CuNiO2 [#98], +1% biaxial strain parallel to (100); r²SCAN; lattice constant c: 10.17 Å; density: 6.266 g/cm³; mean distance to the nearest neighbour: 1.890 Å; shortest distance from O to its first shell of neighbours: 1.875 Å; longest distance from O to its first shell of neighbours: 1.935 Å; strain normal to the (100) plane: -1.603 %
CdHg3STe3 [#38]; HSE; volume: 33 Å³ per atom
SrIrNi [#74], under uniaxial strain of +1.6% in the [100] direction, other dimensions fixed; HSE12s+SOC; calculated band gap: 0.0 eV
SiAs2O7 [#176]; r²SCAN; mean electron effective mass: 0.54 electron masses
Ru7Ni3 [P-6m2]; GGA-PBEsol; density: 11.64 g/cm³; mean distance to the nearest neighbour: 2.559 Å; lattice constant a: 2.660 Å; lattice constant c: 20.58 Å; mean distance from the Ni site to its 12 nearest neighbours: 2.608 Å
YMn3Ga9 [#12]; HISS; density of states within about 0.4 eV of the Fermi level: 0.277 states/eV per atom; spin polarisation near the Fermi level: -19.53 %; largest spin moment on one atom: 3.736 μB
LuGaF6 [#148]; GGA-PBEsol (remark: doubtful: two programs disagree under PBEsol); hole mass (harmonic mean over directions): 4.831 m_e; Poisson's ratio (Hill average): -0.117
Ta4Te7S [#6]; r2SCAN+D3(BJ); volume: 26 Å³ per atom